Compound & Method & Remark & Enthalpy change of the reaction at 298 K [eV] \\
\hline
the reaction Rh(EtCp)(CO)2(g) + 41/2 O3(g) → Rh(s) + 9 CO2(g) + 41/2 O2(g) + 9/2 H2O(g) & ωB97M(2) with measured sublimation enthalpies & the same calculation in ωB97M-V missed its lab check & -82.64 \\